heteroepitaxial Si$_{0.75}$Ge$_{0.25}$ on Si(001) constrained to the substrate's in-plane lattice constant, Si atom (bonded to 3 Si at 2.35 Å and 1 Ge at 2.39 Å; 2.4 Å from the defect's centre; 7.6 Å into the Si0.75Ge0.25 from the other interface) at interstitial H (charge -1; 7.8 Å into the Si0.75Ge0.25 from the interface) in a stack; DFT-HSE06 (remark: one small model of the interface); q_Si (IAO, ground state): 0.05 e
SiO2 on 4H-SiC(11-20), Si atom (bonded to 1 H at 1.46 Å, 2 O at 1.63 to 1.64 Å and 1 C at 1.88 Å; 1.7 Å from the defect's centre; 0.7 Å into the amorphous SiO2 from the interface) at an O vacancy (charge +2; 1.7 Å into the amorphous SiO2 from the interface) in a stack; DFT-HSE06 (remark: one small model of the interface; a bond of the stack has broken); q_Si (IAO, ground state): 1.36 e
SiO$_{2}$-capped Si$_{0.75}$Ge$_{0.25}$(001) pseudomorphically strained to silicon, Si atom (bonded to 3 Si at 2.37 to 2.38 Å; 3.8 Å from the defect's centre; 1.7 Å into the Si0.75Ge0.25 from the interface) at a Si vacancy (charge 0; 2.0 Å into the Si0.75Ge0.25 from the interface) in a stack; DFT-HSE06 (remark: one small model of the interface; the alloy is an ordered stand-in; atoms move off their sites); q_Si (IAO, ground state): -0.32 e
SiO2 on Si(001), Si atom (bonded to 1 Br at 2.22 Å and 3 Si at 2.32 to 2.40 Å; bonded to the added Br; 0.9 Å into the Si from the interface) at a Si dangling bond (backed by three Si, a model of the Pb1 centre) with added Br (charge 0; at the interface) in a stack; DFT-HSE06 (remark: one small model of the interface); q_Si (IAO, ground state): 0.12 e